Computed values

1. α-cristobalite SiO2(101) with 4.9 single Si-OH groups per nm², reaction O-SiMe3* + Ti(OiPr)4 → O-Ti(OiPr)3* + SiMe3(OiPr) (inhibitor's displacement; following O-H* + SiMe3(NMe2) → O-SiMe3* + HNMe2; the grafted Si is bonded to one O of the surface), slab model with a 1.63 nm² lateral cell: HSE06-D3(BJ)//r2SCAN+rVV10 (remark: not checked against measurements; a higher saddle may lie on the way; a lower path may exist) activation barrier (from the adsorbed state) 2.33 eV, transition-state energy (relative to the separated reactants) 0.80 eV, reverse barrier (from the adsorbed products) 1.68 eV, overall barrier (largest rise from any state to a later one, desorption included) 2.33 eV